First-principles data

Task: estimate the revTPSS result for hexagonal ZrNbNi6 (P-6m2).
Answer: D_calc 9.09 g/cm^3 and N(EF) 0.61 per eV per atom

Q: What does G₀W₀@r2SCAN (with r2SCAN's spin-orbit coupling added) give for corundum-type Mg4Nb2O9?
A: The computed smallest direct gap from G0W0 with spin-orbit coupling is 6.20 eV and the computed G0W0+SOC direct–fundamental gap difference is 0.00 eV.

Task: estimate the r²SCAN result for the (131) surface of SrIn2S4 (Fddd).
Answer: surface energy γ 0.49 J/m^2

Task: estimate the anisotropic Eliashberg theory in r2SCAN result for tetragonal Pr2Ni2Cd (P4/mbm).
Answer: Tc (anisotropic Eliashberg, r2SCAN) 0.6 K